Calculated properties

r2SCAN run on In3GaSe3S, sheet, +1.5% biaxial strain in its plane (remark: without LO-TO splitting) finished: highest zone-center phonon = 290 cm⁻¹
PBE0 run on KNaFeF4 in I4mm, at 6 GPa finished: magnetic moment = 0.0 μB per atom
PBE run on CaTi2O5 in Pmmn, at 10 GPa finished: lattice constant a = 3.655 Å, lattice constant b = 11.35 Å, lattice constant c = 4.428 Å, density = 3.902 g/cm³, mean distance to the nearest neighbour = 1.882 Å, shortest distance from Ti to its first shell of neighbours = 1.725 Å
PBEsol run on Ti8Si5Ge3 in Pm finished: density of states within about 0.4 eV of the Fermi level = 0.581 states/eV per atom
revPBE run on AsNbO4 in Pna2_1 (remark: doubtful) finished: hole mass (harmonic mean over directions) = 2.716 m_e
rVV10 run on Ga3Ge2 in R-3m finished: calculated band gap = 0.0 eV
PBEsol run on Na4Pd3AuPb4 in C222 finished: density of states within about 0.4 eV of the Fermi level = 0.359 states/eV per atom
MACE-MPA-0 (machine-learned potential) run on Ru7Co in Im-3m finished: volume = 14 Å³ per atom
PBEsol run on PtGeSSe in P4mm finished: formation energy = -0.1 eV per atom
PBEsol run on Ru2PtCuAl2 in P4/mmm (remark: doubtful: the average over energy may be far from the value at the Fermi level itself, and can even change the other way) finished: density of states within about 0.2 eV of the Fermi level = 0.910 states/eV per atom
r2SCAN run on NbAl in Cmmm finished: volume = 17 Å³ per atom
HSE06 run on MgZn3Se2Te2 in P3m1, +0.8% biaxial strain parallel to (0001) finished: calculated band gap = 1.7 eV